First-principles data

With r2SCAN meta-GGA, we obtain for cobalt substituting for vanadium in AlV2F9 (space group No. 164) (site fraction 1/6) (remark: doubtful: the run may have ended in a false, metastable or unconverged electronic or spin state) an average distance from the dopant site to its 6 nearest neighbors of 1.988 Å.

With MACE-MPA-0 (machine-learned potential), we obtain for Al6Ag (space group No. 139) a formation energy of -0.01 eV atom⁻¹.

With r2SCAN meta-GGA, we obtain for Co substituting for Ni (12-fold site) in Ni5InP (space group P4/mmm) (1 in 20) a substitutional energy of 0.92 eV.

With r2SCAN meta-GGA, we obtain for a neutral F interstitial in NbMoSeTe3 (space group P3m1) (24-atom cell) a mean density of states in a window of roughly ±0.4 eV centred on EF of 0.347 states/eV per atom, a spin polarization around the Fermi energy of -24.49 %, a total magnetization of the cell of 2.32 Bohr magnetons and a maximum local spin moment of 0.344 Bohr magnetons.

With PET-OMAD-S (machine-learned potential), we obtain for BaPdZnAl (space group R3m) a mean atomic volume of 24.0 Å³ per atom.

Calculations on the (10-10) surface of PtSc6Te2 (space group No. 189) (t_film = 6.7 Å) with DFT-LDA yield a workfunction of 2.81 eV.

With optB88-vdW, we obtain for a neutral Rb vacancy in Rb2IrF6 (space group Fm-3m) (36-atom cell, from the pure elements) (remark: doubtful: it includes the strain energy of another functional's geometry) a formation enthalpy of 5.53 eV.

With PET-MAD-S 1.6 (machine-learned potential), we obtain for Sb substituting for Si (site 4 of 8) in Hf3Ti5Si8 (space group Pm) (1 in 16) a substitutional energy of 1.90 eV.

With HSE06 hybrid DFT, we obtain for the (110) surface of Mg4Au3Ga (space group P4/mmm) (9.3 Å film) (remark: doubtful) a mean density of states in a window of roughly ±0.2 eV centred on EF of 0.268 states/eV per atom.

Calculations on the (11-20) surface of Al4NP3 (space group R3m) (9.2 Å film) with MACE-MPA-0+D3(BJ) (machine-learned potential) yield a specific surface energy of 0.80 J/m2.

Calculations on Pb2SrCs2Se4 (space group No. 12) with MACE-MPA-0 (machine-learned potential) (remark: without LO-TO splitting) yield a maximum zone-center phonon frequency (no LO-TO splitting) of 171 cm^-1.

Calculations on Co3VZr2 (space group No. 194) with DFT (PBEsol) yield an incompressibility of 191 GPa.

Calculations on the (001) surface of VTaSi (space group No. 62) (t_film = 3.9 Å) with r2SCAN meta-GGA yield a mean density of states in a window of roughly ±0.2 eV centred on EF of 0.646 states/eV per atom.

With r²SCAN+D3(BJ)+SOC, we obtain for the (110) surface of HfTi4C5 (space group I4/m) (9.8 Å film) a workfunction of 4.26 eV.

With r2SCAN meta-GGA, we obtain for SrPdAgGe2 (space group I-4m2) an a of 4.459 Å and a lattice constant c of 10.34 Å.

Calculations on Pd9Ca3B2Ge (space group No. 164) with DFT-LDA yield a mean density of states in a window of roughly ±0.4 eV centred on EF of 0.342 states/eV per atom.